DFT results

With HSE06, we obtain for Cl substituting for Se (site 2 of 5) in Cd2Hg8S5Se5 (P1) (1 in 10) a calculated widest gap near the Fermi level of 0.288 eV and a calculated gap between filled and empty levels of 0.000 eV.
Calculations on substitutional Nb on the Sn site in NaCl-type tin(II) selenide (1-in-16 replacement) with HSE06 (remark: doubtful: it includes the strain energy of another functional's geometry) yield a substitution energy of 0.49 eV.
Calculations on WPd12 (Im-3) with HSEsol yield a calculated band gap of 0.00 eV.
Calculations on substitutional As on the Se site in a sheet of Sn3S4Se2 (dopant: As, 25%) with PBEsol+D3 (remark: doubtful) yield a calculated widest gap near the Fermi level of 0.473 eV.